Simulation summary

dangling bond on a silicon atom with two Si and one O nearest neighbors, in the vicinity of the Al2O3/Si(001) interface, 0.6 Å into the Si from interface 1, the upper (001) face of Si against Al2O3, total charge 0, reaction: Si-H + HF → Si-F + H2 / DFT (r2SCAN) (remark: one path at one site in one model; not checked against measurements) / initial-state energy EIS referenced to the isolated neutral passivated dangling bond and HF(g): -0.58 eV / relative energy of the transition structure (zero: neutral passivated defect alone + gaseous HF): 1.06 eV / energy of the final configuration relative to an isolated uncharged passivated centre and one HF molecule in vacuum: -0.39 eV / reaction energy for infinitely separated reactants and products: -1.14 eV
dangling bond on a silicon atom with two nitrogen and one oxygen nearest neighbors, in the vicinity of the Si4O5N2/Si(001) interface, 1.9 Å into the amorphous Si4O5N2 from interface 1, total charge 0, reaction: Si-H + HF → Si-F + H2 / r²SCAN+rVV10 (remark: one path at one site in one model; not checked against measurements) / initial-state energy EIS referenced to the isolated neutral passivated dangling bond and HF(g): -0.50 eV / relative energy of the transition structure (zero: neutral passivated defect alone + gaseous HF): 1.11 eV / energy of the final configuration relative to an isolated uncharged passivated centre and one HF molecule in vacuum: -1.56 eV / reaction energy for infinitely separated reactants and products: -1.44 eV
Si DB with three O nearest neighbours near the Si(001)/SiO2 interface (model #2), 2.6 Å into the amorphous SiO2 from interface 1, total charge 0, reaction: Si-H + HF → Si-F + H2 / RPBE (remark: one path at one site in one model; not checked against measurements) / initial-state energy EIS referenced to the isolated neutral passivated dangling bond and HF(g): 0.03 eV / relative energy of the transition structure (zero: neutral passivated defect alone + gaseous HF): 1.78 eV / energy of the final configuration relative to an isolated uncharged passivated centre and one HF molecule in vacuum: -0.93 eV / reaction energy for infinitely separated reactants and products: -1.16 eV
dangling bond on a silicon atom with two nitrogen and one oxygen nearest neighbors, in the vicinity of the Si2N2O/Si(001) interface, 3.5 Å into the amorphous Si2N2O from interface 1, total charge 0, reaction: Si-H + HF → Si-F + H2 / r²SCAN+rVV10 (remark: one path at one site in one model; not checked against measurements) / initial-state energy EIS referenced to the isolated neutral passivated dangling bond and HF(g): -0.28 eV / relative energy of the transition structure (zero: neutral passivated defect alone + gaseous HF): 1.14 eV / reaction energy for infinitely separated reactants and products: -1.39 eV